Computed values

r²SCAN on HSE06 geometries run on rutile TiO₂ (P4₂/mnm, no. 136), aluminum-fluorine pair (Al_Ti–F_O), spin-1/2 center with charge -1 and roughly C1 symmetry finished: net spin on all the Al atoms = 0.00 electrons, net spin on all the F atoms = 0.00 electrons, net spin on all the O atoms = 0.01 electrons, net spin on all the Ti atoms = 0.99 electrons
DD-PBE0 on HSE06 geometries run on α-Al2O3 (R-3c), Ga on Al's site next to a vacancy of O, charge -1, spin 1/2, about C1 symmetry finished: net spin on all the Al atoms = 0.40 electrons, net spin on all the Ga atoms = 0.30 electrons, net spin on all the O atoms = 0.31 electrons
r²SCAN on HSE06 geometries run on rutile SnO2 (P42/mnm), Al on Sn's site next to Nb on Sn's site, charge +1, spin 1/2, about Cs symmetry finished: net spin on all the Al atoms = -0.01 electrons, net spin on all the Nb atoms = 0.00 electrons, net spin on all the O atoms = 1.03 electrons, net spin on all the Sn atoms = -0.02 electrons
PBEsol on HSE06 geometries run on hexagonal La2O3 (P-3m1), Al on La's site next to Al on La's site, charge +1, spin 1/2, about C1 symmetry finished: net spin on all the Al atoms = 0.00 electrons, net spin on all the La atoms = -0.01 electrons, net spin on all the O atoms = 1.01 electrons
DD-PBE0 on HSE06 geometries run on GaN, aluminum-fluorine pair (Al_Ga–F_N), Q = +1, S = 1/2, point group ~Cs (remark: this charge is never the stable one) finished: net spin on all the Al atoms = 0.01 electrons, net spin on all the F atoms = 0.13 electrons, net spin on all the Ga atoms = 0.51 electrons, net spin on all the N atoms = 0.35 electrons
r²SCAN on HSE06 geometries run on Si₂N₂O (Cmc2₁, no. 36), aluminum-nitrogen pair (Al_Si–N_O), q = 0, S = 1, approximate C1 symmetry finished: net spin on all the Al atoms = -0.01 electrons, net spin on all the N atoms = 1.98 electrons, net spin on all the O atoms = 0.03 electrons, net spin on all the Si atoms = 0.00 electrons
r²SCAN on HSE06 geometries run on HfZrO4 (Pc), Al on Hf's site next to Al on Hf's site, polar orthorhombic phase, Hf and Zr in alternate (001) planes, charge -1, spin 1/2, about C1 symmetry (remark: this charge is never the stable one) finished: net spin on all the Al atoms = -0.01 electrons, net spin on all the Hf atoms = 0.00 electrons, net spin on all the O atoms = 1.02 electrons, net spin on all the Zr atoms = -0.01 electrons
PBEsol on HSE06 geometries run on bixbyite In₂O₃, aluminum-zinc pair (Al_In–Zn_In), net charge 0, electron spin 1/2, host In sites with 6 bonds to O averaging 2.18 Å and 6 averaging 2.19 Å, symmetry close to C1 (remark: a lower, rearranged state exists) finished: net spin on all the Al atoms = -0.01 electrons, net spin on all the In atoms = -0.01 electrons, net spin on all the O atoms = 1.00 electrons, net spin on all the Zn atoms = 0.01 electrons
DD-PBE0 on HSE06 geometries run on AlN, silicon-vacancy pair (Si_Al–V_Al), spin-1/2 center with charge -1 and roughly C1 symmetry finished: net spin on all the Al atoms = 0.01 electrons, net spin on all the N atoms = 0.99 electrons, net spin on all the Si atoms = 0.00 electrons
DD-PBE0 on HSE06 geometries run on cubic Y2O3 (Ia-3), Al on Y's site next to interstitial O, charge +1, spin 1/2, on the Y site with 6 O at a mean 2.28 Å, about C1 symmetry (remark: this charge is never the stable one) finished: net spin on all the Al atoms = 0.00 electrons, net spin on all the O atoms = 1.03 electrons, net spin on all the Y atoms = -0.03 electrons
DD-PBE0 on HSE06 geometries run on β-Si3N4 (P63/m), Al on Si's site next to Ti on Si's site, charge 0, spin 1/2, about C1 symmetry finished: net spin on all the Al atoms = 0.00 electrons, net spin on all the N atoms = 1.00 electrons, net spin on all the Si atoms = 0.00 electrons, net spin on all the Ti atoms = 0.00 electrons
HSE run on monoclinic ZrO2 (P21/c), Al on Zr's site next to La on Zr's site, charge -1, spin 1/2, about C1 symmetry (remark: this charge is never the stable one) finished: net spin on all the Al atoms = 0.00 electrons, net spin on all the La atoms = 0.01 electrons, net spin on all the O atoms = 1.02 electrons, net spin on all the Zr atoms = -0.03 electrons
DD-PBE0 on HSE06 geometries run on 4H-SiC, aluminum-chlorine pair (Al_Si–Cl_C), 4H, Q = +1, total spin S = 1/2, h-site C and h-site Si, approximate Cs site symmetry finished: net spin on all the Al atoms = 0.00 electrons, net spin on all the C atoms = 0.27 electrons, net spin on all the Cl atoms = 0.02 electrons, net spin on all the Si atoms = 0.71 electrons
DD-PBE0 on HSE06 geometries run on hafnon (HfSiO₄), aluminum-aluminum pair (Al_Si–Al_Si), Q = -1, S = 1/2, point group ~Cs (remark: this charge is never the stable one) finished: net spin on all the Al atoms = -0.01 electrons, net spin on all the Hf atoms = -0.02 electrons, net spin on all the O atoms = 1.03 electrons, net spin on all the Si atoms = 0.00 electrons
DD-PBE0 on HSE06 geometries run on beta-Ga₂O₃, aluminum-magnesium pair (Al_Ga–Mg_Ga), charge +1, spin 1, on the Ga site with 6 O at a mean 2.00 Å and the Ga site with 6 O at a mean 2.00 Å, about C1 symmetry finished: net spin on all the Al atoms = -0.01 electrons, net spin on all the Ga atoms = -0.02 electrons, net spin on all the Mg atoms = -0.01 electrons, net spin on all the O atoms = 2.04 electrons